First-principles data

* the aqueous cleavage of the Ta-N bond of TaO(OH)2-NHTaO(OH)2 (a cluster model of the oxidised surface of a nitride of Ta) by acid hydrolysis with H3O⁺, 3 further explicit waters, etchant at 1 mol/L, hydrolysis: ωB97M-V/C-PCM//B3LYP-D4 (remark: this method missed its lab check; the metal has fewer neighbors than in many solids, so may react far more easily than its film; the metal may hold too few waters; ωB97M-V's barriers on metals are below measured ones; forms with a further bridge, which can be much lower, were left out) free energy of activation ΔG_act (25 °C, max. rise from reactants or any prior minimum) 50.0 kJ mol⁻¹, log₁₀(k_TST/s⁻¹) per bond (25 °C, [etchant] = 1 M) 4.0
* gas-phase negative ion formation via e⁻ + IrFCl → IrCl⁻ + F: ωB97M-V//ωB97X-D3(BJ) (remark: not checked against measurements; a ground state's spin is unsure) minimum energy thermochemically required for the reaction at 0 K 2.87 eV